First-principles data

1. free-standing (011) slab of polar orthorhombic (Pca21) ZrO2 with 8 cation layers, polar axis ∥ c, double-sided HCl adsorption at 1 per 38 Å² per face: r²SCAN+rVV10 (remark: not checked against measurements; it may have no barrier to the lower form; only metastable) effective coordination number in cation layer 1 (counted from the polarization's positive face) 5.8, effective coordination number in cation layer 2 (counted from the polarization's positive face) 6.9, effective coordination number in cation layer 3 (counted from the polarization's positive face) 6.3, effective coordination number in cation layer 4 (counted from the polarization's positive face) 6.4, effective coordination number in cation layer 5 (counted from the polarization's positive face) 6.3, effective coordination number in cation layer 6 (counted from the polarization's positive face) 6.5
2. clean NiSi(010) surface (indexed in Pnma with b as the shortest axis), O atom (bonded to C; O-C 1.16 Å) of intact adsorbed Co(CO)3(NO), surface coverage 0.89 nm⁻²: r²SCAN ΔSCF on r²SCAN+rVV10 geometries (remark: not checked against measurements; the thin slab distorts; the surface is metastable, as it has a lower form; partly dissociated, with a bond stretched by over 18%; a bond of the surface opens) core-level O 1s binding-energy shift (relative to O bonded to C in gaseous Co(CO)3(NO), after adding the adsorbate-free surface's work function) -3.67 eV, initial-state part of the O 1s shift (relative to O bonded to C in gaseous Co(CO)3(NO), after adding the adsorbate-free surface's work function) -0.68 eV, final-state (screening) part of the O 1s shift (relative to O bonded to C in gaseous Co(CO)3(NO), after adding the adsorbate-free surface's work function) -2.99 eV
3. amorphous In-Ga-Zn oxide (In:Ga:Zn = 1:3:2), Zn atom (bonded to 4 O at 1.94 to 2.04 Å), defect-free, quenched sample 5: HSE06 on r²SCAN geometries (remark: such values missed their lab check; a learned potential made the glass) quadrupole coupling C_Q of ⁶⁷Zn 32.0 MHz
4. Ga_In-H complex near the a-HfO2/a-In2O3 interface, distance from interface 1 into the amorphous In2O3: 3.1 Å: hybrid DFT (HSE06) (remark: one site in one model; a metastable level; the glass itself may hold the carrier; this method missed its lab check) transition level above valence band of amorphous In2O3 (+2/+1) 0.78 eV
5. RbBi2 in Fd-3m, geometry optimized at the r²SCAN level: hybrid DFT (HSE06) (remark: without dispersion, so weakly bound layers or chains may lie too far apart) mean Fermi velocity 12.9 ×10⁵ m/s
6. zinc-blende GaAs in F-43m, vanadium (V, which isn't a vacancy) on Ga's site, net spin 2 μB at charge 0 and 3 μB at charge -1: DD-r²SCAN + one-dimensional multiphonon theory with HSE06 coupling (remark: such values missed their lab check badly, and real capture can be far faster) direct multiphonon capture cross-section at 300 K (electron capture at charge 0) 1e-15 cm²
7. NbSi2 in P6_222, randomly distributed Nb_Si substitutional defects, 12.2 defects per 100 lattice sites, i.e. 18% of the Si sublattice: DFT-PBEsol density 6.25 g/cm³, volume change from the perfect crystal with as many sites (uncertain by 0.5 points or more) 6.0 %
8. reduced-density amorphous InGaZnO4 (ρ = 5.24 g cm⁻³), O atom (bonded to 2 Ga and 1 Zn at 1.82 to 1.97 Å), quenched, defect-free, sample ID 2: LAK on r²SCAN geometries (remark: such values missed their lab check; a learned potential made the glass) quadrupole coupling C_Q of ¹⁷O 4.08 MHz
9. bare noncrystalline HfO2, reaction HfCl4 → HfCl3* + Cl* at a full inhibitor layer of (dimethylamino)trimethylsilane (bound by SiMe3(NMe2) → SiC3H9* + C2H6N*; 0.8 per nm²), A = 1.19 nm², P = 10 Pa: transition-state theory on ωB97M-V//r²SCAN+rVV10 (remark: not checked against measurements; from a constrained structure, not a true saddle; one patch of a glass that a learned potential made; the product can fall back, so it assumes a further step that takes 1 s; with estimated vibrations) log10 of the net rate per site in s⁻¹, ignoring competing reactions (150 °C) 3.5, log10 of the net rate per site in s⁻¹, ignoring competing reactions (250 °C) 2.9, log10 of the net rate per site in s⁻¹, ignoring competing reactions (350 °C) 2.4
10. intrinsic stacking fault on the (111) plane of an fcc Ag0.917Mg0.083 random solid solution, in the absence of segregation: RPBE on r²SCAN geometries (remark: the same calculation in r2SCAN missed its lab check) fault energy 8.2 mJ/m²
11. the gas-phase dissociation RuCl2Br⁺ → RuClBr⁺ + Cl: ωB97M-V//ωB97X-D3(BJ) (remark: not checked against measurements; a ground state's spin is unsure) dissociation energy at 0 K 2.38 eV
12. gaseous YCl2(SMe), name: dichloro(methanethiolato)yttrium: binary-encounter-Bethe (BEB) theory on Hartree-Fock orbitals with an ωB97M-V threshold (remark: not checked against measurements; Hartree-Fock's electronic state may differ from DFT's) total electron-impact ionization cross section at 70 eV 16.7 Å², total electron-impact ionization cross section at 100 eV 15.9 Å², total electron-impact ionization cross section at 200 eV 12.3 Å², total electron-impact ionization cross section at 500 eV 7.01 Å², total electron-impact ionization cross section at 1000 eV 4.21 Å²
13. clean Ge(100)-p(2×2) surface with asymmetric dimers, surface Ge atom (bonded to 3 Ge, and to Si of the adsorbate; 0.4 Å below the adsorbate-free surface's top heavy atom; one of 2 alike) beside reacted Si2H6 (split into 2 × SiH3 (on Ge)), surface coverage 0.78 nm⁻²: HSE06 ΔSCF on r²SCAN+rVV10 geometries (remark: its lab check passed, but had no case like this; a 3p hole stands in for the 3d one; other products may be lower) core-level Ge 3d5/2 binding energy (from the vacuum level of the adsorbate-free surface, calibrated to one measured line) 33.71 eV, core-level Ge 3d5/2 binding-energy shift (relative to the substrate's own line) -0.11 eV
14. Ca-doped wurtzite GaN with 6.25% cation substitution and compensating N vacancies on 2.08% of N sites, zero stress, single Ga45Ca3N47 SQS, homogeneous polarization switching via the nonpolar h-BN-like phase: DFT (r2SCAN) (remark: not checked against measurements) switching barrier 411.6 meV per formula unit, energy of the reversed state relative to the start, with the dopants left in place 1.2 meV per formula unit, spontaneous polarization (half the charge switched along c) 125.3 μC/cm²
15. Al atom inserted into amorphous CaMgSi2O6, q = +2, midgap Fermi level, mean over the most stable site in each supercell: PBEsol on r²SCAN geometries (remark: not checked against measurements; a learned potential made the glass; charge or spin leaves the guest in some cells) solution energy (against bulk Al) -0.85 eV, solution energy (against a free Al atom) -4.66 eV
16. rutile SnO2, H at an interstitial site (H(i)), charge state +1, free-carrier scattering neglected, defect concentration 1 × 10²⁰ cm⁻³, directionally averaged: r²SCAN + T-matrix and Boltzmann transport (remark: this method missed its lab check on dopants that give free carriers; the defect's scattering is probably a little low) reduction of the lattice thermal conductivity at 300 K 11 %, added thermal resistivity at 300 K 2.7 m K/kW
17. amorphous In-Ga-Zn oxide (In:Ga:Zn = 2:1:3), In atom (bonded to 6 O at 2.06 to 2.34 Å), defect-free, quenched sample 1: DFT (r2SCAN) (remark: such values missed their lab check, which had only other elements; a learned potential made the glass) quadrupole coupling C_Q of ¹¹⁵In -155 MHz, field-gradient asymmetry η 0.45
18. gaseous RhF6⁺, singlet, in loosely held pieces, cation of: rhodium hexafluoride: ωB97X-D3(BJ) Hirshfeld charge on the Rh atom 1.08 e, least positive Hirshfeld charge on one F atom -0.11 e, most positive Hirshfeld charge on one F atom 0.12 e
19. Al,Ti-codoped m-HfO2 (P21/c), 12.5% Al and 6.25% Ti per cation site, compensating V_O on 3.12% of O sites, unstressed, disorder represented by a single Hf26Al4Ti2O62 quasirandom cell: r²SCAN+rVV10 (remark: not checked against measurements) shortest edge of the pseudocubic cell 5.055 Å, middle edge of the pseudocubic cell 5.083 Å, longest edge of the pseudocubic cell 5.251 Å
20. NH2- and NH-covered beta-phase Si3N4(0001) (6.0 and 6.0 per nm², respectively), surface N atom (bonded to 2 Si, and to Hf of the adsorbate; 1.4 Å below the adsorbate-free surface's top heavy atom) beside the adsorbed product of the step N-HfCl3* + N2H4 → N-HfCl2(NHNH2)* + HCl (earlier: HfCl4 binds at N-H and loses Cl as HCl), surface coverage 0.67 nm⁻²: PBEsol ΔSCF on r²SCAN+rVV10 geometries (remark: its lab check passed, but had no case like this; the product may have lower forms) core-level N 1s binding energy (from the vacuum level of the adsorbate-free surface, calibrated to one measured line) 399.98 eV, core-level N 1s binding-energy shift (relative to the substrate's own line) -0.57 eV
21. clean C54-TiSi2(001) surface, reaction [C4H10O3P]H* + Hf(NMe2)4 → [C4H10O3P]Hf(NMe2)3* + HNMe2 (Hf(NMe2)4 = tetrakis(dimethylamido)hafnium) at a full inhibitor layer of butylphosphonic acid (bound by BuPO3H2 → PC4H10O3* + H*; 3.8 per nm²), A = 1.57 nm², P = 10 Pa: transition-state theory on r²SCAN+rVV10 (remark: not checked against measurements; other bonds change too; the slab has a lower form; with estimated vibrations) Arrhenius activation energy of desorption of the gaseous product (250 °C) 0.90 eV, log10 of the prefactor of desorption of the gaseous product in s⁻¹ (250 °C) 18.6, log10 of the rate constant of desorption of the gaseous product in s⁻¹ (250 °C) 9.9
22. the aqueous oxidation of the Ge-Ge bond of Ge(GeH3)3-GeH3 (a cluster model of germanium) by H2O2, 3 further explicit waters, etchant at 1 mol/L, one-step oxidation: PBE0-D3(BJ)/SMD//B3LYP-D4 (remark: this method missed its lab check; the change with temperature is unreliable; B3LYP-D4 and ωB97M-V disagree, so the saddle may be misplaced; ωB97M-V's barriers for Ge and SiGe are far above those from measured etch rates) log10 of the Eyring rate per bond in s⁻¹ (80 °C, 1 mol/L of etchant) -11.4
23. non-crystalline In–Ga–Zn oxide with [In]:[Ga]:[Zn] = 5:1:6, O atom (bonded to 3 In and 1 Zn; 3.84 Å from the defect) at an O vacancy (charge +2; the missing O was bonded to 4 In; nearest metals In at 1.7 Å, In at 2.1 Å, In at 2.3 Å, In at 2.5 Å and Zn at 3.2 Å): HSE06 on r²SCAN geometries (remark: such values missed their lab check; a learned potential made the glass; includes a lasting rearrangement of the glass) quadrupole coupling C_Q of ¹⁷O 2.54 MHz
24. Si in Fd-3m, S interstitial at the 90° Shockley partial dislocation, Burgers vector 1/6⟨112⟩, line along ⟨110⟩, glide plane (111), core structure: glide set, with the double-period reconstruction, one defect per 15.4 Å of line: HSE06 on r²SCAN geometries (remark: the same calculation in r2SCAN missed its lab check) binding energy to the dislocation (positive if they attract, charge 0) 1.87 eV